First-principles data

monoclinic NbV$_2$Zn$_3$ (No. 12), in the unit cell of NbV$_2$Al$_3$ / HISS / calculated band gap 0.00 eV